First-principles data

Crystal & Case & Method & Remark & Long-range migration barrier from the deepest site (charge +2) [eV] \\
\hline
an O vacancy in amorphous InGaZnO4 of low density (5.53 g/cm³) & 168-atom sample no. 4 & HISS & a learned potential made the glass; not checked against measurements; corrected for the glass's own relaxation & 1.49 \\